First-principles data

We ran optB88-vdW//rev-vdW-DF2 on the dissociation of SiCl₃OCH(CH₂N(CH₃)₂)(CH₃)* into SiCl₂OCH(CH₂N(CH₃)₂)(CH₃)* and Cl* on Ni-terminated δ-Ni₂Si(100) (cell axes b < a < c) (remark: not checked against measurements) and found that its reaction energy (each species adsorbed separately) is -1.26 eV.
We ran r2SCAN+rVV10 on the etch step (*O)3Si(CF3) + HF(g) + H2O(g) → (*O)2SiF(CF3) + *OH + H2O(g) (HF breaking the Si-O back bond, with H2O as the proton's relay) on hydroxylated α-cristobalite SiO₂(101) (4.9 OH/nm², single silanols) (supercell cross-section 1.63 nm²) (remark: the saddle may be that of another motion) and found that its change in the cell's outward dipole (at the transition state, from the surface before the step) is 0.52 e Å.
When low-density amorphous InGaZnO₄ (mass density 5.53 g/cm³) containing an O_i defect (at a site where it rests at charge 0 as a peroxide ion, with O bonded to Zn at 2.06 Å, Ga at 2.23 Å, In at 2.43 Å, and O bonded to Zn at 2.03 Å, In at 2.19 Å, Fermi level at the conduction band minimum, against ½O2) is calculated with HSE06 hybrid DFT (remark: a learned potential made the glass; not checked against measurements, and a related check on crystals missed; one site in one model), the formation energy (charge 0) is 0.86 eV and the formation energy (charge -2) is -0.96 eV.
We ran r2SCAN+rVV10//rev-vdW-DF2 on the reaction Pt(cyclo[CCHCHCHCH])(CH3)3* → Pt(CH3)3* + cyclo[CCHCHCHCH]* on Si-terminated PtSi(011) (axes b < a < c) (remark: the same calculation in rev-vdW-DF2 missed its lab check) and found that its activation barrier from the adsorbed reactant is 0.86 eV.
We ran r2SCAN+rVV10 on monoclinic Hf₀.₅Zr₀.₅O₂, space group P21/c, doped with yttrium (12.5% of cation sites) and containing 3.12% compensating oxygen vacancies (coherent with the (001) plane of the polar phase at -2% biaxial strain, in its own most stable orientation, one SQS supercell (Hf₁₄Zr₁₄Y₄O₆₂)) (remark: not checked against measurements) and found that its mean static permittivity (at fixed strain) is 17.4, its static permittivity normal to the film (at fixed strain, with its long axis along the film's normal and its twofold axis in the film's plane) is 15.5, its mean optical permittivity is 4.61, its lowest principal static permittivity (at fixed strain) is 15.3, its middle principal static permittivity (at fixed strain) is 17.9 and its highest principal static permittivity (at fixed strain) is 18.9.
When a slab model of the monoclinic Hf₀.₅Zr₀.₅O₂ (1̄01) surface (P21/c, free-standing, 8 cation layers) (alternating Hf/Zr layers, 1 substitution(s) of 2 F for one O per 35 Å² cell on each side) is calculated with one-shot HSE06 on r2SCAN+rVV10 orbitals and geometries (remark: not checked against measurements; the k-mesh can miss a band edge), the ionisation energy (mean of both faces) is 9.41 eV, the electron affinity (mean of both faces) is 3.79 eV and the computed band gap (counting any surface states) is 5.62 eV.
We ran LAK ΔSCF on r2SCAN geometries on an O atom (neighbours Ga at 1.78 Å (which has 4 O), Ga at 1.82 Å (4 O); 2.53 Å from the defect) at interstitial H (charge -1; as H on metal; nearest metals Ga at 1.6 Å, Ga at 2.2 Å, Ga at 2.5 Å, Ga at 2.6 Å and Ga at 3.2 Å) in Ga₂O₃ in the amorphous state (remark: not checked against measurements; a learned potential made the glass; usually not the lowest form at this charge; includes a lasting rearrangement of the glass; without the cell's charged background, about 0.2 eV higher per unit of positive charge) and found that its core-level O 1s binding-energy shift (relative to its element's mean in the defect-free film) is -0.95 eV.
When the gas-phase oxidative addition Ru(CO)4 + HCl → RuHCl(CO)4 is calculated with transition-state theory with Eckart tunneling on r2SCAN-D4//ωB97X-D3(BJ) (remark: the same calculation in ωB97M-V missed its lab check on rates; part of the path wasn't followed, so the barrier may be higher; overstated, as the saddle lies below the reactants; may be far slower at low pressure), the log10 of the rate constant in cm³ molecule⁻¹ s⁻¹ (100 °C, high-pressure limit) is -10.5, the log10 of the rate constant in cm³ molecule⁻¹ s⁻¹ (200 °C, high-pressure limit) is -11.1, the log10 of the rate constant in cm³ molecule⁻¹ s⁻¹ (300 °C, high-pressure limit) is -11.4 and the log10 of the rate constant in cm³ molecule⁻¹ s⁻¹ (400 °C, high-pressure limit) is -11.7.
We ran r2SCAN+rVV10 on α-PbO2-type TiO2 with 2 Y for Ti and 2 Cl for O in 8 formula units (lowest arrangement found, stress-free) (remark: this method missed its lab check; the α-PbO2-type cell is probably only metastable; the α-PbO2-type cell is partly reconstructed; these methods wrongly put other TiO2 phases below rutile; the α-PbO2-type cell's phonons weren't tested) and found that its energy relative to the rutile phase is -77.8 meV per formula unit.
We ran r2SCAN+rVV10 on a single adatom of Cu on the Ru(0001) substrate capped with one pseudomorphic Al layer (remark: the added element's arrangement is assumed) and found that its distance to the nearest Al atom (at the easiest hop's saddle) is 2.32 Å, its height above the clean surface's outermost atom (at the easiest hop's saddle) is 1.72 Å and its magnitude of its Hirshfeld spin moment (at the easiest hop's saddle) is 0.00 μB.
When gaseous SiMe3(NCO) (name: (isocyanato)trimethylsilane) is calculated with ωB97M-V//ωB97X-D3(BJ) (remark: the ion is at best metastable), the C 2p share of the extra electron's orbital in the relaxed anion is 28 %, the N 2p share of the extra electron's orbital in the relaxed anion is 20 %, the O 2p share of the extra electron's orbital in the relaxed anion is 20 %, the C 2s share of the extra electron's orbital in the relaxed anion is 14 %, the share of the extra electron's orbital in the relaxed anion that lies outside the free atoms' occupied shells is 14 % and the root-mean-square radius of the extra electron's orbital in the relaxed anion is 1.8 Å.
We ran rev-vdW-DF2//r2SCAN+rVV10 on the reaction [C2H5O]* + RuCp2 → C5H5* + [C2H5O]Ru(C5H5) (RuCp2 = bis(cyclopentadienyl)ruthenium) at a full inhibitor layer of ethanol (bound by EtOH → C2H5O* + ½ H2; 4.7 per nm²) on clean Cu(111) surface (simulation cell cross-section 1.48 nm²) (remark: not checked against measurements; a lower path may exist; an inhibitor lifts off the surface, over an unknown barrier; from a constrained structure, not a true saddle; the true top may be higher) and found that its transition-state energy (relative to the separated reactants) is 2.50 eV and its activation barrier (from the adsorbed state) is 2.96 eV.
When the tetragonal polymorph of Hf₀.₅Zr₀.₅O₂ (P42/nmc) (coherent with the (101) plane of the polar phase at +3% biaxial strain, in its own most stable orientation, one SQS supercell (Hf₁₆Zr₁₆O₆₄)) is calculated with r2SCAN meta-GGA (remark: not checked against measurements; the tetragonal cell is distorted, and is tetragonal only on average), the mean optical permittivity is 4.81.
When the aqueous-phase HCl attack that cleaves the Sn–O bond of the Sn-silicate model cluster Sn(OH)₃-OSi(OH)₃ (with 3 extra waters treated explicitly, 1 mol L⁻¹ preassembled etchant, metal first coordinates the incoming group) is calculated with LC-ωPBE-D3(BJ)/SMD//B3LYP-D4 (remark: this method missed its lab check; the change with temperature is unreliable; the metal has fewer neighbors than in many solids, so may react far more easily than its film; the metal may hold too few waters; ωB97M-V's barriers on metals are below measured ones; forms with a further bridge, which can be much lower, were left out), the log10 of the Eyring rate per bond in s⁻¹ (80 °C, 1 mol/L of preassociated etchant) is 5.2.
When wurtzite AlN with Lu replacing Al at the 180° domain wall on (213̄0) (IDB* model, kink interval 2½ cells, step mechanism: kink motion, charge: 0, wall area per defect: 82 Å²) is calculated with r2SCAN+rVV10 (remark: not checked against measurements), the barrier for the wall to step through the defect (easier direction) is 0.822 eV, the barrier for the wall to step through the defect (harder direction) is 0.845 eV, the highest overall climb for the wall to pass the defect (easier direction) is 1.135 eV, the highest overall climb for the wall to pass the defect (harder direction) is 1.154 eV and the barrier for the same area of wall without the defect is 1.025 eV.
We ran r2SCAN+rVV10 on a cluster of 5 Ag atoms on the bare GaAs(110) surface (unreacted with the surface) (remark: this method missed its lab check; the flat form isn't level) and found that its energy of the heaped or upright form less the flat-lying form is 0.39 eV.
When an H atom (of a hydroxyl; nearest O at 0.981 and 1.90 Å; its O has Ga at 1.95 Å (which has 4 O), Zn at 2.01 Å (4 O), In at 2.35 Å (5 O)) at interstitial H (charge +1; as a hydroxyl; nearest metals Ga at 2.5 Å, Zn at 2.6 Å, Zn at 2.6 Å, Ga at 2.7 Å and In at 2.7 Å) in amorphous In-Ga-Zn oxide (In:Ga:Zn = 1:1:2) is calculated with LAK on r2SCAN geometries (remark: such values missed their lab check, which had only other elements; a learned potential made the glass), the quadrupole coupling C_Q of ²H is 0.242 MHz and the field-gradient asymmetry η is 0.04.
When the gas-phase reaction AuMe(PH3) → AuMe + PH3 is calculated with a collision-limit estimate on ωB97M(2)//PBE0-D3(BJ) (remark: not checked against measurements), the log10 of an upper bound on the high-pressure rate constant in s⁻¹ (200 °C) is 0.6, the log10 of an upper bound on the high-pressure rate constant in s⁻¹ (300 °C) is 3.4 and the log10 of an upper bound on the high-pressure rate constant in s⁻¹ (400 °C) is 5.4.
When an O vacancy near the interface of SiO2 on Si3N4 (0.2 Å into the amorphous Si3N4 from interface 1, at a site bonded to 2 Si) is calculated with TASK (remark: one site in one model; one charge is only metastable; the glass itself may hold the carrier; the defect moves or rebonds away from this site; not converged with the cell's size; the same calculation in HSE06 missed its lab check), the transition level above valence band of amorphous Si3N4 (+2/+1) is -0.16 eV and the transition level above valence band of amorphous Si3N4 (+2/0) is -0.64 eV.
We ran r2SCAN meta-GGA on an In atom (bonded to 6 O; 3.29 Å from the defect) at an O vacancy holding one H (charge -1; as H on metal; the missing O was bonded to 3 In and 1 Ga; nearest metals In at 1.6 Å, In at 1.7 Å, In at 2.5 Å, In at 3.3 Å and In at 3.4 Å) in amorphous indium gallium zinc oxide with an atomic ratio of In:Ga:Zn = 4:1:1 (remark: not checked against measurements; a learned potential made the glass; it may ionize in a larger cell; metals trap two of the electrons, and in HSE06 such forms are almost never as stable as charge +1; without the cell's charged background, about 0.2 eV higher per unit of positive charge; with the core hole its sign may differ) and found that its initial-state In 1s binding-energy shift (relative to its element's mean in the defect-free film) is 0.03 eV and its initial-state In 1s binding-energy shift (relative to the same atom without the defect) is -0.40 eV.
When gaseous GaMe2(OPh) (name: dimethyl(phenoxo)gallium) is calculated with binary-encounter-Bethe (BEB) theory on Hartree-Fock orbitals with an ωB97M-V threshold (remark: not checked against measurements), the total electron-impact ionization cross section at 70 eV is 22.4 Å², the total electron-impact ionization cross section at 100 eV is 22.0 Å², the total electron-impact ionization cross section at 200 eV is 17.8 Å², the total electron-impact ionization cross section at 500 eV is 10.7 Å² and the total electron-impact ionization cross section at 1000 eV is 6.58 Å².
We ran r2SCAN on r2SCAN+rVV10 geometries on a Cl atom (bonded to Ti, and to Hf of the surface; one of 2 alike) of intact adsorbed TiCl4 on hydroxylated monoclinic HfO2(-111), with 2.3 terminal OH and 2.3 bridging OH per nm² (coverage 0.76 per nm²) (remark: a bond of the surface opens) and found that its Bader charge of Cl (ground state) is -0.66 e, its Bader charge of Cl (with the core hole, counting its charge) is 0.02 e, its adsorbate's gain of Bader electrons with the core hole (which overstates the charge transfer) is 0.20 and its range of the initial-state Cl 2p3/2 shifts over the like atoms (highest less lowest) is 0.07 eV.
We ran ωB97M-V/SMD//B3LYP-D4 on the second transition state in the aqueous cleavage of the Ge-Si bond of GeF3-SiH3 (a cluster model of SiGe) by HF2⁻ (3 further explicit waters, etchant at 1 mol/L, associative path; at this point: Ge-F forms and H transfer) and found that its Ge-Si Wiberg bond order (bond to the leaving group) is 0.90, its intrinsic atomic orbital charge on the central Ge is 1.46 e, its intrinsic atomic orbital charge on the leaving Si is 0.42 e and its Ge-F Wiberg bond order (forming bond) is 0.14.
When AlIr₅Mg₂B₂ [P4/mbm, No. 127] (at the r2SCAN equilibrium geometry) is calculated with HSE06 + Boltzmann transport with a constant mean free path (remark: the same calculation in r2SCAN missed its lab check; a component's sign depends on the scattering that is assumed; so anisotropic that a polycrystal's value can lie far from the mean), the ordinary weak-field Hall coefficient at 295 K (negative if electron-like) (field along a) is 3.53 ×10⁻¹⁰ m³/C, the ordinary weak-field Hall coefficient at 295 K (negative if electron-like) (field along c) is 0.687 ×10⁻¹⁰ m³/C and the ordinary weak-field Hall coefficient at 295 K (negative if electron-like) (averaged over directions) is 2.58 ×10⁻¹⁰ m³/C.
We ran HSE06 on r2SCAN geometries on an In atom (bonded to 5 O; 3.19 Å from the defect) at interstitial H (charge +1; as a hydroxyl; nearest metals Ga at 2.4 Å, Ga at 2.5 Å, In at 2.5 Å, In at 2.6 Å and Ga at 3.1 Å) in amorphous In-Ga-O with In:Ga = 1:1 (remark: such values missed their lab check, which had only other elements; a learned potential made the glass) and found that its quadrupole coupling C_Q of ¹¹⁵In is -420 MHz.
When the reaction O-H* + Mo(NtBu)2(NMe2)2 → O-Mo(NtBu)2(NMe2)* + HNMe2 (Mo(NtBu)2(NMe2)2 = bis(tert-butylimido)bis(dimethylamido)molybdenum) on Cu₂O(100) with 5.6×10¹⁴ cm⁻² bridging OH (copper native oxide model) (simulation cell cross-section 1.43 nm²) is calculated with rev-vdW-DF2//r2SCAN+rVV10 (remark: not checked against measurements), the reaction energy (from the separated reactants to the adsorbed products) is -1.60 eV, the reaction energy (from the separated reactants to the separated products) is -1.22 eV and the desorption energy of the gaseous product is 0.38 eV.
We ran LDA on r2SCAN+rVV10 geometries on Sc in place of Al at the 180° domain wall on (10-10) in wurtzite AlN (the zigzag inversion boundary IDB*, at -2% biaxial strain across the polar axis, charge 0, one defect per 92 Å² of wall) (remark: not checked against measurements) and found that its binding energy to the wall (positive if they attract) is 0.017 eV and its size of its energy difference between the two domains is 0.000 eV.
We ran rev-vdW-DF2 on the reaction TaNCl* → TaN* + Cl* on N-terminated ε-TaN(10-11) (remark: this method missed its lab check) and found that its activation barrier from the adsorbed reactant is 0.54 eV.
We ran rev-vdW-DF2//r2SCAN+rVV10 on MoCl5 adsorbed on a full inhibitor layer of bis(dimethylamino)dimethylsilane (bound by SiMe2(NMe2)2 → SiC4H12N* + C2H6N*; 1.1 per nm²), less one molecule per cell, on TiN (100), bare (simulation cell cross-section 1.78 nm²) (remark: not checked against measurements) and found that its molecular adsorption energy (negative if bound) is -5.91 eV.
When a neutral Na atom interacting with a neutral P atom in vacuum (lowest-energy state found, with respect to the isolated atoms) is calculated with scalar-relativistic Hartree-Fock (remark: not checked against measurements), the interaction energy (1.4 Å apart) is 12.03 eV, the interaction energy (1.5 Å apart) is 9.315 eV, the interaction energy (1.6 Å apart) is 6.972 eV, the interaction energy (1.8 Å apart) is 3.575 eV, the interaction energy (2 Å apart) is 1.699 eV and the interaction energy (2.2 Å apart) is 0.507 eV.
We ran optB86b-vdW on an antiparallel bilayer of WS2 on MoS2 in AbA AcA stacking (site order bottom to top, uppercase = anion, coherently strained layers) (remark: not checked against measurements; sensitive to the choice of valence shells) and found that its energy relative to AbA BaB stacking is 66.13 meV per unit cell and its interlayer spacing between the facing atomic planes is 3.613 Å.
When CH4 adsorbed on Ge(100)-(2×1), with one H on each dimer atom (coverage 0.78 per nm², intact) is calculated with rev-vdW-DF2//r2SCAN+rVV10 (remark: not checked against measurements), the adsorption energy (negative if bound) is -0.12 eV.